| Formula | Case | Functional | Remark | Result |
|---|---|---|---|---|
| Ti-site Re in amorphous TiN | mean over sites | PBEsol on r2SCAN geometries | not checked against measurements; a learned potential made the glass; sites were chosen for an easy hop of the host's atom | E_bind to an adjacent Ti vacancy (> 0 for attraction) 0.02 eV; migration barrier into a neighboring Ti vacancy 1.52 eV; activation energy of the vacancy hop relative to that of Ti itself (difference in barriers minus vacancy binding) 0.37 eV |
| Ti-site Si in amorphous Ti42Si8N50 | mean over sites | RPBE on r2SCAN geometries | not checked against measurements; a learned potential made the glass; some hops differ from the host atom's; sites were chosen for an easy hop of the host's atom | E_bind to an adjacent Ti vacancy (> 0 for attraction) 0.26 eV |